DFT results

With transition-state theory with Eckart tunneling on ωB97M-V//ωB97X-D3(BJ), we obtain for the gas-phase conversion of InF$_{3}$ to In(HCOO)F$_{2}$ via protonolysis by HCOOH with release of HF (remark: this method missed its lab check on rates; in ωB97M-V at 300 °C it's limited by collisions, so only an upper bound; overstated, as the saddle lies below the reactants) a log10 of the rate constant in cm³ molecule⁻¹ s⁻¹ (100 °C, high-pressure limit) of -9.4, a log10 of the rate constant in cm³ molecule⁻¹ s⁻¹ (200 °C, high-pressure limit) of -9.4, a log10 of the rate constant in cm³ molecule⁻¹ s⁻¹ (300 °C, high-pressure limit) of -9.3 and a log10 of the rate constant in cm³ molecule⁻¹ s⁻¹ (400 °C, high-pressure limit) of -9.3.
Calculations on the gas-phase reaction SiCl3(CH2CH2CH3) + Si(OH)(CH3)(OSiH3)2 → Si(CH3)(OSiH3)2(OSiCl2(CH2CH2CH3)) + HCl (second reactant: a molecular model of a silanol beside a methyl; surface modeled: a low-k organosilicate) with transition-state theory with Eckart tunneling on PBE0-D3(BJ)//ωB97X-D3(BJ) (remark: not checked against measurements; part of the path wasn't followed, so the barrier may be higher) yield a log10 of the rate constant in cm³ molecule⁻¹ s⁻¹ (100 °C, high-pressure limit) of -24.2, a log10 of the rate constant in cm³ molecule⁻¹ s⁻¹ (200 °C, high-pressure limit) of -22.8, a log10 of the rate constant in cm³ molecule⁻¹ s⁻¹ (300 °C, high-pressure limit) of -21.9 and a log10 of the rate constant in cm³ molecule⁻¹ s⁻¹ (400 °C, high-pressure limit) of -21.2.
With transition-state theory with Eckart tunneling on PW6B95-D3(BJ)//ωB97X-D3(BJ), we obtain for the gas-phase ligand exchange MoOCl4 + Al(C2H5)3 → MoO(C2H5)Cl3 + Al(C2H5)2Cl (remark: not checked against measurements; overstated, as the saddle lies below the reactants) a log10 of the rate constant in cm³ molecule⁻¹ s⁻¹ (100 °C, high-pressure limit) of -10.7, a log10 of the rate constant in cm³ molecule⁻¹ s⁻¹ (200 °C, high-pressure limit) of -11.8, a log10 of the rate constant in cm³ molecule⁻¹ s⁻¹ (300 °C, high-pressure limit) of -12.5 and a log10 of the rate constant in cm³ molecule⁻¹ s⁻¹ (400 °C, high-pressure limit) of -13.0.
Calculations on the gas-phase abstraction Ru(CH3)Cp(CO)2 + H → Ru(CH2)Cp(CO)2 + H2 with transition-state theory with Eckart tunneling on ωB97M-V//ωB97X-D3(BJ) (remark: not checked against measurements) yield a log10 of the rate constant in cm³ molecule⁻¹ s⁻¹ (100 °C, high-pressure limit) of -14.0, a log10 of the rate constant in cm³ molecule⁻¹ s⁻¹ (200 °C, high-pressure limit) of -13.4, a log10 of the rate constant in cm³ molecule⁻¹ s⁻¹ (300 °C, high-pressure limit) of -12.9 and a log10 of the rate constant in cm³ molecule⁻¹ s⁻¹ (400 °C, high-pressure limit) of -12.5.
Calculations on the gas-phase silylation Ru(C2H5)Cp(CO)2 + SiHCl3 → Ru(SiCl3)Cp(CO)2 + C2H6 with transition-state theory with Eckart tunneling on PBE0-D3(BJ)//ωB97X-D3(BJ) (remark: not checked against measurements; part of the path wasn't followed, so the barrier may be higher) yield a log10 of the rate constant in cm³ molecule⁻¹ s⁻¹ (100 °C, high-pressure limit) of -35.3, a log10 of the rate constant in cm³ molecule⁻¹ s⁻¹ (200 °C, high-pressure limit) of -31.1, a log10 of the rate constant in cm³ molecule⁻¹ s⁻¹ (300 °C, high-pressure limit) of -28.3 and a log10 of the rate constant in cm³ molecule⁻¹ s⁻¹ (400 °C, high-pressure limit) of -26.3.
Calculations on the gas-phase ligand exchange Ir(acac)(CO)2 + AlCl3 → IrCl(CO)2 + Al(acac)Cl2 (acac: acetylacetonate) with transition-state theory with Eckart tunneling on r2SCAN-D4//ωB97X-D3(BJ) (remark: not checked against measurements; in ωB97M-V at 300 °C it's limited by collisions, so only an upper bound; overstated, as the saddle lies below the reactants) yield a log10 of the rate constant in cm³ molecule⁻¹ s⁻¹ (100 °C, high-pressure limit) of -9.6, a log10 of the rate constant in cm³ molecule⁻¹ s⁻¹ (200 °C, high-pressure limit) of -9.6, a log10 of the rate constant in cm³ molecule⁻¹ s⁻¹ (300 °C, high-pressure limit) of -9.6 and a log10 of the rate constant in cm³ molecule⁻¹ s⁻¹ (400 °C, high-pressure limit) of -9.8.
With transition-state theory with Eckart tunneling on CCSD(T)//ωB97X-D3(BJ), we obtain for the gas-phase insertion reaction of SiCl$_{2}$ with SiH$_{2}$I$_{2}$ giving SiHCl$_{2}$SiHI$_{2}$ (remark: the same calculation in ωB97M-V missed its lab check on rates; may be far slower at low pressure; its basis overbinds saddles with such heavy atoms, so the barrier is probably too low) a log10 of the rate constant in cm³ molecule⁻¹ s⁻¹ (100 °C, high-pressure limit) of -24.4, a log10 of the rate constant in cm³ molecule⁻¹ s⁻¹ (200 °C, high-pressure limit) of -22.4, a log10 of the rate constant in cm³ molecule⁻¹ s⁻¹ (300 °C, high-pressure limit) of -21.2 and a log10 of the rate constant in cm³ molecule⁻¹ s⁻¹ (400 °C, high-pressure limit) of -20.2.
Calculations on the gas-phase reaction HfCpCl3 + cyclo[OSiH2OSiH2OSiH2OSiH2] → Hf(OSiH2OSiH2OSiH2OSiH2(cyclo[CHCHCHCHCH]))Cl3 (second reactant: a molecular model of a siloxane ring of four Si; surface modeled: silica) with transition-state theory with Eckart tunneling on PW6B95-D3(BJ)//ωB97X-D3(BJ) (remark: not checked against measurements; another of the model's groups binds in the highest saddle, which may lie too low) yield a log10 of the rate constant in cm³ molecule⁻¹ s⁻¹ (100 °C, high-pressure limit) of -38.5, a log10 of the rate constant in cm³ molecule⁻¹ s⁻¹ (200 °C, high-pressure limit) of -34.0, a log10 of the rate constant in cm³ molecule⁻¹ s⁻¹ (300 °C, high-pressure limit) of -31.0 and a log10 of the rate constant in cm³ molecule⁻¹ s⁻¹ (400 °C, high-pressure limit) of -28.8.
With transition-state theory with Eckart tunneling on r2SCAN-D4//ωB97X-D3(BJ), we obtain for the gas-phase conversion of MoO$_{2}$Cl$_{2}$ to MoO$_{2}$ClI via protonolysis by HI with release of HCl (remark: the same calculation in ωB97M-V missed its lab check on rates) a log10 of the rate constant in cm³ molecule⁻¹ s⁻¹ (100 °C, high-pressure limit) of -20.3, a log10 of the rate constant in cm³ molecule⁻¹ s⁻¹ (200 °C, high-pressure limit) of -18.8, a log10 of the rate constant in cm³ molecule⁻¹ s⁻¹ (300 °C, high-pressure limit) of -17.8 and a log10 of the rate constant in cm³ molecule⁻¹ s⁻¹ (400 °C, high-pressure limit) of -17.1.
With transition-state theory with Eckart tunneling on r2SCAN-D4//ωB97X-D3(BJ), we obtain for the gas-phase ligand exchange WOCl4 + SiH(CH3)3 → WH(O)Cl3 + SiCl(CH3)3 (remark: not checked against measurements) a log10 of the rate constant in cm³ molecule⁻¹ s⁻¹ (100 °C, high-pressure limit) of -23.0, a log10 of the rate constant in cm³ molecule⁻¹ s⁻¹ (200 °C, high-pressure limit) of -21.3, a log10 of the rate constant in cm³ molecule⁻¹ s⁻¹ (300 °C, high-pressure limit) of -20.2 and a log10 of the rate constant in cm³ molecule⁻¹ s⁻¹ (400 °C, high-pressure limit) of -19.4.
Calculations on the formation of MoH(O)(SiH$_{3}$O)Br$_{2}$ from MoO$_{2}$Br$_{2}$ and SiH$_{4}$ via gas-phase addition with transition-state theory with Eckart tunneling on PBE0-D3(BJ)//ωB97X-D3(BJ) (remark: not checked against measurements; may be far slower at low pressure) yield a log10 of the rate constant in cm³ molecule⁻¹ s⁻¹ (100 °C, high-pressure limit) of -24.2, a log10 of the rate constant in cm³ molecule⁻¹ s⁻¹ (200 °C, high-pressure limit) of -21.9, a log10 of the rate constant in cm³ molecule⁻¹ s⁻¹ (300 °C, high-pressure limit) of -20.4 and a log10 of the rate constant in cm³ molecule⁻¹ s⁻¹ (400 °C, high-pressure limit) of -19.3.
Calculations on the gas-phase reaction MoO2Cl2 + C6H5OH → MoO(OC6H5)(OH)Cl2 (second reactant: a molecular model of a phenolic hydroxyl; surface modeled: an oxidised carbon mask, or a resist) with transition-state theory with Eckart tunneling on r2SCAN-D4//ωB97X-D3(BJ) (remark: not checked against measurements) yield a log10 of the rate constant in cm³ molecule⁻¹ s⁻¹ (100 °C, high-pressure limit) of -22.5, a log10 of the rate constant in cm³ molecule⁻¹ s⁻¹ (200 °C, high-pressure limit) of -21.2, a log10 of the rate constant in cm³ molecule⁻¹ s⁻¹ (300 °C, high-pressure limit) of -20.3 and a log10 of the rate constant in cm³ molecule⁻¹ s⁻¹ (400 °C, high-pressure limit) of -19.6.
Calculations on the gas-phase reaction WCl5 + cyclo[OSiH2OSiH2OSiH2] → W(OSiH2OSiH2OSiH2Cl)Cl4 (second reactant: a molecular model of a siloxane ring of three Si; surface modeled: silica) with transition-state theory with Eckart tunneling on ωB97M-V//ωB97X-D3(BJ) (remark: not checked against measurements; strong spin-orbit coupling is left out) yield a log10 of the rate constant in cm³ molecule⁻¹ s⁻¹ (100 °C, high-pressure limit) of -20.1, a log10 of the rate constant in cm³ molecule⁻¹ s⁻¹ (200 °C, high-pressure limit) of -19.0, a log10 of the rate constant in cm³ molecule⁻¹ s⁻¹ (300 °C, high-pressure limit) of -18.2 and a log10 of the rate constant in cm³ molecule⁻¹ s⁻¹ (400 °C, high-pressure limit) of -17.7.
With transition-state theory with Eckart tunneling on r2SCAN-D4//ωB97X-D3(BJ), we obtain for the gas-phase reaction Ru(chd)(CO)2 + Si(NH2)(OSiH3)3 → RuH(NHSi(OSiH3)3)(chd)(CO)2 (second reactant: a molecular model of an amino group on oxide; surface modeled: silicon oxynitride; chd: 1,3-cyclohexadiene) (remark: not checked against measurements; the pair has a much lower bound form, so the molecule may stay on the site instead) a log10 of the rate constant in cm³ molecule⁻¹ s⁻¹ (100 °C, high-pressure limit) of -25.9, a log10 of the rate constant in cm³ molecule⁻¹ s⁻¹ (200 °C, high-pressure limit) of -24.2, a log10 of the rate constant in cm³ molecule⁻¹ s⁻¹ (300 °C, high-pressure limit) of -23.1 and a log10 of the rate constant in cm³ molecule⁻¹ s⁻¹ (400 °C, high-pressure limit) of -22.3.
Calculations on the gas-phase conversion of SiHCl$_{3}$ to SiHCl$_{2}$NHNH$_{2}$ via protonolysis by N$_{2}$H$_{4}$ with release of HCl with transition-state theory with Eckart tunneling on PBE0-D3(BJ)//ωB97X-D3(BJ) (remark: the same calculation in ωB97M-V missed its lab check on rates) yield a log10 of the rate constant in cm³ molecule⁻¹ s⁻¹ (100 °C, high-pressure limit) of -18.9, a log10 of the rate constant in cm³ molecule⁻¹ s⁻¹ (200 °C, high-pressure limit) of -17.9, a log10 of the rate constant in cm³ molecule⁻¹ s⁻¹ (300 °C, high-pressure limit) of -17.3 and a log10 of the rate constant in cm³ molecule⁻¹ s⁻¹ (400 °C, high-pressure limit) of -16.8.
With transition-state theory with Eckart tunneling on r2SCAN-D4//ωB97X-D3(BJ), we obtain for the reaction TiBr$_{4}$(g) + SiH$_{3}$N(CH$_{3}$)$_{2}$(g) → Ti(N(CH$_{3}$)$_{2}$)Br$_{3}$(g) + SiH$_{3}$Br(g) (ligand exchange) (remark: not checked against measurements) a log10 of the rate constant in cm³ molecule⁻¹ s⁻¹ (100 °C, high-pressure limit) of -23.0, a log10 of the rate constant in cm³ molecule⁻¹ s⁻¹ (200 °C, high-pressure limit) of -21.4, a log10 of the rate constant in cm³ molecule⁻¹ s⁻¹ (300 °C, high-pressure limit) of -20.3 and a log10 of the rate constant in cm³ molecule⁻¹ s⁻¹ (400 °C, high-pressure limit) of -19.6.
With transition-state theory with Eckart tunneling on PW6B95-D3(BJ)//ωB97X-D3(BJ), we obtain for the gas-phase ligand exchange MoO2Br2 + SiH3N(CH3)2 → MoO2(N(CH3)2)Br + SiH3Br (remark: not checked against measurements) a log10 of the rate constant in cm³ molecule⁻¹ s⁻¹ (100 °C, high-pressure limit) of -20.1, a log10 of the rate constant in cm³ molecule⁻¹ s⁻¹ (200 °C, high-pressure limit) of -19.3, a log10 of the rate constant in cm³ molecule⁻¹ s⁻¹ (300 °C, high-pressure limit) of -18.7 and a log10 of the rate constant in cm³ molecule⁻¹ s⁻¹ (400 °C, high-pressure limit) of -18.3.
Calculations on the oxidative addition reaction IrCl(CO)$_{3}$ + H$_{2}$ → IrH$_{2}$Cl(CO)$_{3}$ in the gas phase with transition-state theory with Eckart tunneling on r2SCAN-D4//ωB97X-D3(BJ) (remark: the same calculation in ωB97M-V missed its lab check on rates; may be far slower at low pressure) yield a log10 of the rate constant in cm³ molecule⁻¹ s⁻¹ (100 °C, high-pressure limit) of -18.7, a log10 of the rate constant in cm³ molecule⁻¹ s⁻¹ (200 °C, high-pressure limit) of -17.3, a log10 of the rate constant in cm³ molecule⁻¹ s⁻¹ (300 °C, high-pressure limit) of -16.3 and a log10 of the rate constant in cm³ molecule⁻¹ s⁻¹ (400 °C, high-pressure limit) of -15.6.
With transition-state theory with Eckart tunneling on CCSD(T)//ωB97X-D3(BJ), we obtain for the gas-phase ligand exchange SiH(CH3)3 + AlCl3 → SiHCl(CH3)2 + Al(CH3)Cl2 (remark: not checked against measurements) a log10 of the rate constant in cm³ molecule⁻¹ s⁻¹ (100 °C, high-pressure limit) of -31.8, a log10 of the rate constant in cm³ molecule⁻¹ s⁻¹ (200 °C, high-pressure limit) of -28.2, a log10 of the rate constant in cm³ molecule⁻¹ s⁻¹ (300 °C, high-pressure limit) of -25.8 and a log10 of the rate constant in cm³ molecule⁻¹ s⁻¹ (400 °C, high-pressure limit) of -24.1.
Calculations on the gas-phase protolysis MoCl4 + HN(CH3)2 → Mo(N(CH3)2)Cl3 + HCl with transition-state theory with Eckart tunneling on PBE0-D3(BJ)//ωB97X-D3(BJ) (remark: the same calculation in ωB97M-V missed its lab check on rates) yield a log10 of the rate constant in cm³ molecule⁻¹ s⁻¹ (100 °C, high-pressure limit) of -18.1, a log10 of the rate constant in cm³ molecule⁻¹ s⁻¹ (200 °C, high-pressure limit) of -17.2, a log10 of the rate constant in cm³ molecule⁻¹ s⁻¹ (300 °C, high-pressure limit) of -16.5 and a log10 of the rate constant in cm³ molecule⁻¹ s⁻¹ (400 °C, high-pressure limit) of -16.0.
With transition-state theory with Eckart tunneling on PBE0-D3(BJ)//ωB97X-D3(BJ), we obtain for the metathesis reaction Ir(CH$_{2}$CHCH$_{2}$)(CO)$_{3}$ + Si$_{2}$H$_{6}$ → IrH(CO)$_{3}$ + CH$_{2}$CHCH$_{2}$SiH$_{2}$SiH$_{3}$ in the gas phase (remark: not checked against measurements; part of the path wasn't followed, so the barrier may be higher; one step's saddle wasn't found in DFT) a log10 of the rate constant in cm³ molecule⁻¹ s⁻¹ (100 °C, high-pressure limit) of -27.0, a log10 of the rate constant in cm³ molecule⁻¹ s⁻¹ (200 °C, high-pressure limit) of -24.4, a log10 of the rate constant in cm³ molecule⁻¹ s⁻¹ (300 °C, high-pressure limit) of -22.7 and a log10 of the rate constant in cm³ molecule⁻¹ s⁻¹ (400 °C, high-pressure limit) of -21.4.
Calculations on the gas-phase reaction HF + SiH(OSiH3)3 → H2 + SiF(OSiH3)3 (second reactant: a molecular model of a hydride; surface modeled: silica) with transition-state theory with Eckart tunneling on ωB97M-V//ωB97X-D3(BJ) (remark: not checked against measurements) yield a log10 of the rate constant in cm³ molecule⁻¹ s⁻¹ (100 °C, high-pressure limit) of -28.9, a log10 of the rate constant in cm³ molecule⁻¹ s⁻¹ (200 °C, high-pressure limit) of -25.6, a log10 of the rate constant in cm³ molecule⁻¹ s⁻¹ (300 °C, high-pressure limit) of -23.3 and a log10 of the rate constant in cm³ molecule⁻¹ s⁻¹ (400 °C, high-pressure limit) of -21.7.
Calculations on the gas-phase protolysis MoO2Br2 + (CH3)2NNH2 → MoO2(CH3N(CH3)NH)Br + HBr with transition-state theory with Eckart tunneling on PW6B95-D3(BJ)//ωB97X-D3(BJ) (remark: the same calculation in ωB97M-V missed its lab check on rates) yield a log10 of the rate constant in cm³ molecule⁻¹ s⁻¹ (100 °C, high-pressure limit) of -18.1, a log10 of the rate constant in cm³ molecule⁻¹ s⁻¹ (200 °C, high-pressure limit) of -17.7, a log10 of the rate constant in cm³ molecule⁻¹ s⁻¹ (300 °C, high-pressure limit) of -17.4 and a log10 of the rate constant in cm³ molecule⁻¹ s⁻¹ (400 °C, high-pressure limit) of -17.1.
Calculations on the gas-phase abstraction Ir(EtCp)(chd) + H → Ir(cyclo[C(CHCH3)CHCHCHCH])(chd) + H2 (chd: 1,3-cyclohexadiene) with transition-state theory with Eckart tunneling on PBE0-D3(BJ)//ωB97X-D3(BJ) (remark: not checked against measurements) yield a log10 of the rate constant in cm³ molecule⁻¹ s⁻¹ (100 °C, high-pressure limit) of -12.1, a log10 of the rate constant in cm³ molecule⁻¹ s⁻¹ (200 °C, high-pressure limit) of -11.8, a log10 of the rate constant in cm³ molecule⁻¹ s⁻¹ (300 °C, high-pressure limit) of -11.6 and a log10 of the rate constant in cm³ molecule⁻¹ s⁻¹ (400 °C, high-pressure limit) of -11.4.